Simulation summary

Q: What does PBEsol give for Cu3BS4 (space group I-42m)?
A: The bulk modulus is 109 GPa.

Task: estimate the SG4 result for Al$_2$S$_2$Se$_2$Sr (space group Cccm, No. 66).
Answer: mean electron mass 0.25 electron masses